First-principles data

formula  symmetry  system  theory  remark  result
H/Si(110) (1 ML, one H on each top Si)  -  C atom (in C2H5O2; bonded to H, 2 O and C) of reacted acetic acid (turned into C2H5O2 (with H from the slab, on Si)), adsorption density 0.80 nm⁻²  HSE06 ΔSCF on r2SCAN+rVV10 geometries  other products may be lower  core-level C 1s binding energy (from the vacuum level of the adsorbate-free surface, calibrated to one measured line) 292.67 eV
a-InGaZnO (In:Ga:Zn = 10:1:1)  -  In atom (bonded to 6 O at 2.10 to 2.32 Å) (the higher in coupling of 2 such), quenched sample no. 2, free of defects  r²SCAN  such values missed their lab check, which had only other elements; a learned potential made the glass  quadrupole coupling C_Q of ¹¹⁵In 136 MHz; field-gradient asymmetry η 0.63
formation of Ti(CH3C(CH2)CH3)Br3* and H* from Ti(CH3CH(CH2)CH3)Br3* on the Al-terminated (110) facet of Al3Ti  -  -  RPBE//rev-vdW-DF2  this method puts whole depositions too far uphill  reaction energy (each species adsorbed separately) 0.70 eV
interstitially incorporated Cu in amorphous Ni50Ta50  -  starting positions at the largest voids, after relaxation, mean over sites  PBEsol on r2SCAN geometries  not checked against measurements; a learned potential made the glass  solution energy (against bulk Cu) 0.64 eV
amorphous InGaZnO4  -  In atom (bonded to 5 O; 3.41 Å from the defect) at an O vacancy holding one H (charge +1; as H on metal; the missing O was bonded to 2 Ga and 1 Zn; nearest metals Zn at 2.2 Å, Ga at 2.2 Å, Ga at 2.4 Å, Zn at 2.8 Å and Ga at 3.2 Å)  LAK on r2SCAN geometries  such values missed their lab check, which had only other elements; a learned potential made the glass  quadrupole coupling C_Q of ¹¹⁵In 151 MHz
bixbyite In2O3  Ia-3  Al on In's site, in its lowest form at each charge  r²SCAN  not checked against measurements  relaxation volume (charge 0) -11.9 Å³; slope of the formation energy with tensile biaxial strain in the (001) plane (charge 0) 126 meV/%; slope of the formation energy with tensile strain under uniaxial stress along [110] (charge 0, minimum over orientations) 34 meV/%; slope of the formation energy with tensile strain under uniaxial stress along [110] (charge 0, maximum over orientations) 51 meV/%
monolayer puckered SnS (free-standing) containing C_S  -  -  r2SCAN+rVV10 + SOC  such values missed their lab check  transition level above valence band (+1/0) 0.16 eV; transition level below conduction band (+1/0) 1.62 eV; transition level relative to the vacuum level (+1/0) -4.80 eV; transition level above valence band (0/-1) 1.04 eV; transition level below conduction band (0/-1) 0.75 eV; transition level relative to the vacuum level (0/-1) -3.92 eV
zinc-blende SiGe  F-43m  vacancy of Si next to interstitial F, an ordered alloy, net spin 0 μB at charge +1 and 1 μB at charge 0  r²SCAN  the same atoms are lower as another defect; such energies were too low in their lab check  vertical emission energy if radiative (electron capture at charge +1) 0.54 eV; vertical photoionization energy (electron release from charge 0) 0.76 eV; vertical photoionization energy (hole release from charge +1) 0.24 eV
rhombohedral BaTiO3  No. 160  substitutional hafnium on the barium site (HfBa)  r²SCAN  the spin is unsure  unpaired electrons (charge +2) 0.0; unpaired electrons (charge +1) 1
triclinic ordered Hf0.5Zr0.5O2  No. 2  interstitial tantalum (Ta_i), ordered alloy  HSE  a lower state may be missing; spin-orbit coupling matters here, and is left out; less sure for a partly filled d or f shell; an unsure finite-size correction; the host's gap may be too narrow; this method missed its lab check  transition level above valence band (+5/+4) 2.17 eV; transition level below conduction band (+5/+4) 3.28 eV
non-crystalline Ga2O3  -  Ga atom (bonded to 5 O at 1.88 to 2.02 Å), quenched sample no. 4, free of defects  r²SCAN  such values missed their lab check; a learned potential made the glass  quadrupole coupling C_Q of ⁷¹Ga -11.1 MHz; field-gradient asymmetry η 0.41
amorphous In-Ga-Zn oxide (In:Ga:Zn = 2:1:1)  -  O atom (bonded to 1 In, 1 Ga and 2 Zn at 1.89 to 2.14 Å), defect-free, quenched sample 6  HSE06 on r2SCAN geometries  such values missed their lab check; a learned potential made the glass  quadrupole coupling C_Q of ¹⁷O 4.61 MHz
polar Pca2₁ phase of Hf0.5Zr0.5O2 with 3.12 cat.% Mg and compensating vacancies on 1.56% of O sites  -  cell relaxed to zero stress, single Zr16Hf15MgO63 SQS, all units switched together through Pbcm, oxygen penetrating the cation planes  GGA-PBEsol  not checked against measurements  switching barrier 146.1 meV per formula unit; energy of the reversed state relative to the start, with the dopants left in place 0.6 meV per formula unit; spontaneous polarization (half the charge switched along c) 66.0 μC/cm²
a-InGaZnO (In:Ga:Zn = 3:1:2)  -  In atom (neighbours O at 2.07, 2.11, 2.11 and 2.16 Å; nearest metal Zn at 3.16 Å; 2.31 Å from the defect) at an O vacancy (charge +2; the missing O was bonded to 3 In and 1 Ga; nearest metals Ga at 2.2 Å, In at 2.3 Å, In at 2.4 Å, In at 2.5 Å and Zn at 3.2 Å)  r²SCAN  not checked against measurements; a learned potential made the glass; without the cell's charged background, about 0.2 eV higher per unit of positive charge; with the core hole its sign may differ  initial-state In 1s binding-energy shift (relative to its element's mean in the defect-free film) 0.83 eV; initial-state In 1s binding-energy shift (relative to the same atom without the defect) 0.61 eV
process SO2Cl2(g) + e⁻ → SO2Cl(g) + Cl⁺(g) + 2e⁻  -  -  B2GP-PLYP-D3(BJ)//ωB97X-D3(BJ)  not checked against measurements  thermochemical threshold energy at 0 K 15.33 eV
monoclinic P21/c ZrO2 with 12.5% cation-site Dy doping and 3.12% of O sites vacant for charge compensation  -  stress-free, Zr28Dy4O62 SQS supercell, one configuration  r²SCAN  not checked against measurements; a more distorted form of the stress-free polar phase is lower  energy relative to the polar Pca21 phase -40.8 meV per formula unit